First-principles data

Calculations on CH$_3$C(O)CC(CH$_3$)O* + H* formation from acetylacetonate (acac*) on Co/Si-terminated CoSi$_2$(110) (acac: acetylacetonate) with harmonic transition-state theory on r2SCAN+rVV10//rev-vdW-DF2 (remark: the same calculation in rev-vdW-DF2 missed its lab check on barriers; the surface itself rearranges) yield a log10 of the backward rate constant in s⁻¹ (300 °C, per site at unit coverages) of 8.6.

With HSE06 + transition-state theory with a kT/h prefactor, we obtain for vacant O site near the boundary between non-crystalline HfO$_2$ and non-crystalline SiO$_2$ (model 2) (1.2 Å into the amorphous SiO2 from interface 1, total charge 0, reaction: Si-Si + H2 → Si-H + H-Si) (remark: one path at one site in one model; an end point may not be fully relaxed; may include a change elsewhere in the stack; the path dips below its end; the products have a lower arrangement; not checked against measurements) a log10 of the zero-point-corrected reverse rate per second (at 125 °C) of -11.1 and a log10 of the zero-point-corrected reverse rate per second (at 400 °C) of -1.1.

Calculations on the reaction Al(EtCp)Cl* → Al(EtCp)* + Cl* on Al/Ru-terminated RuAl(110) with harmonic transition-state theory on optB88-vdW//rev-vdW-DF2 (remark: the same calculation in rev-vdW-DF2 missed its lab check on barriers; an adsorbate's ring lies on the surface, and has nearly left its metal) yield a log10 of the forward rate constant in s⁻¹ (200 °C) of 7.3, a log10 of the forward rate constant in s⁻¹ (300 °C) of 8.2 and a log10 of the forward rate constant in s⁻¹ (400 °C) of 8.8.

With ωB97M-V/SMD//B3LYP-D4, we obtain for the aqueous cleavage of the Si-Si bond of Si(OH)3-SiH2CH3 (a cluster model of carbon-doped silicon) by F⁻ (with 3 extra explicit water molecules and 1 M etchant, via an associative route) (remark: this method missed its lab check; the change with temperature is unreliable) a Gibbs energy barrier at 80 °C (largest rise from the reactants or any minimum reached first) of 85.5 kJ/mol and a log10 of the Eyring rate per bond in s⁻¹ (80 °C, 1 mol/L of etchant) of 0.2.